Computed values

| crystal | symmetry | experiment | theory | result |
|---|---|---|---|---|
| La2S2HF | P-6m2, no. 187 | - | PET-MAD-S 1.6+D3(BJ) (machine-learned potential) | c44 42.75 GPa; Poisson's ratio ν_H in the Hill approximation 0.276; longitudinal wave velocity of the polycrystalline aggregate 5.141 km/s; S-wave velocity of the polycrystalline material 2.861 km/s; θ_D from elastic constants 357.5 K |
| ScInAl2O6 | P-3m1 | - | MACE-MPA-0 (machine-learned potential) | c44 125.4 GPa; Poisson's ratio ν_H in the Hill approximation 0.283; longitudinal wave velocity of the polycrystalline aggregate 8.159 km/s; S-wave velocity of the polycrystalline material 4.487 km/s; θ_D from elastic constants 670.8 K |
| Co3Zn2Si | P-3m1 | - | PET-OMat-S (machine-learned potential) | c44 78.69 GPa; Poisson's ratio ν_H in the Hill approximation 0.300; longitudinal wave velocity of the polycrystalline aggregate 6.050 km/s; S-wave velocity of the polycrystalline material 3.235 km/s; θ_D from elastic constants 478.6 K |
| RhCu2Al3 | P-3m1, no. 164 | - | PET-OMat-S (machine-learned potential) | c44 46.04 GPa; Poisson's ratio ν_H in the Hill approximation 0.335; longitudinal wave velocity of the polycrystalline aggregate 5.719 km/s; S-wave velocity of the polycrystalline material 2.852 km/s; θ_D from elastic constants 401.6 K |
| FrLiHgS2 | I-4m2 | - | PET-MAD-S 1.6 (machine-learned potential) | c44 15.47 GPa; Poisson's ratio ν_H in the Hill approximation 0.238; longitudinal wave velocity of the polycrystalline aggregate 2.910 km/s; S-wave velocity of the polycrystalline material 1.707 km/s; θ_D from elastic constants 186.7 K |
| ilmenite-type lithium metaniobate | - | LiNbO3 (R3c): Poisson's ratio 0.25, longitudinal speed of sound 6.57 km/s (acoustic velocity for backward Brillouin scattering), transverse speed of sound 3.57 km/s, Debye temperature 503 K (diffraction, niobium-rich crystal, X-ray Debye-Waller factor) | MACE-MPA-0 (machine-learned potential) | c44 15.18 GPa; Poisson's ratio ν_H in the Hill approximation 0.319; longitudinal wave velocity of the polycrystalline aggregate 5.269 km/s; S-wave velocity of the polycrystalline material 2.718 km/s; θ_D from elastic constants 398.6 K |
| AuPd4 | I4/mmm, no. 139 | - | EAM (force field) | c44 63.27 GPa; Poisson's ratio ν_H in the Hill approximation 0.393; longitudinal wave velocity of the polycrystalline aggregate 4.222 km/s; S-wave velocity of the polycrystalline material 1.775 km/s; θ_D from elastic constants 241.4 K |
| BeCN2 | I-42d | - | PET-OMat-S (machine-learned potential) | c44 45.22 GPa; Poisson's ratio ν_H in the Hill approximation 0.294; longitudinal wave velocity of the polycrystalline aggregate 9.165 km/s; S-wave velocity of the polycrystalline material 4.950 km/s; θ_D from elastic constants 773.5 K |
| HfTiNbSn | P4mm, no. 99 | - | PET-OMAD-S (machine-learned potential) | c44 60.44 GPa; Poisson's ratio ν_H in the Hill approximation 0.351; longitudinal wave velocity of the polycrystalline aggregate 4.206 km/s; S-wave velocity of the polycrystalline material 2.016 km/s; θ_D from elastic constants 252.8 K |
| HfAlGa2 | P4/mmm | - | MACE-MPA-0 (machine-learned potential) | c44 57.57 GPa; Poisson's ratio ν_H in the Hill approximation 0.314; longitudinal wave velocity of the polycrystalline aggregate 4.522 km/s; S-wave velocity of the polycrystalline material 2.357 km/s; θ_D from elastic constants 305.8 K |
| MgBeHg4Se6 | P3m1 | - | SevenNet-0 (machine-learned potential) | c44 10.25 GPa; Poisson's ratio ν_H in the Hill approximation 0.384; longitudinal wave velocity of the polycrystalline aggregate 3.069 km/s; S-wave velocity of the polycrystalline material 1.333 km/s; θ_D from elastic constants 148.1 K |
| Ga7AlP2Sb6 | R3m, no. 160 | - | PET-MAD-S 1.6 (machine-learned potential) | c44 30.64 GPa; Poisson's ratio ν_H in the Hill approximation 0.248; theoretical Vickers hardness (H_v, empirical model) 4.991 GPa; longitudinal wave velocity of the polycrystalline aggregate 4.410 km/s; S-wave velocity of the polycrystalline material 2.551 km/s; θ_D from elastic constants 282.0 K |